Computed values

Crystal; Case; Method; Remark; C_Q (e²qQ/h) of ¹¹⁵In [MHz]
In-Ga-Zn oxide (amorphous, 3:1:2 metal atomic ratio); In atom (bonded to 6 O at 2.07 to 2.41 Å), defect-free, melt-quenched sample 4; HSE06 on r2SCAN geometries; "such values missed their lab check, which had only other elements; a learned potential made the glass"; 223
In-Ga-Zn oxide (amorphous, 2:1:1 metal atomic ratio); "In atom (bonded to 5 O; 3.60 Å from the defect) at an O vacancy holding two H (charge +2; as one H on metal and a hydroxyl; the missing O was bonded to 4 In; nearest metals In at 2.0 Å, In at 2.3 Å, In at 2.4 Å, In at 2.7 Å and In at 3.6 Å)"; HSE06 on r2SCAN geometries; "such values missed their lab check, which had only other elements; a learned potential made the glass"; 186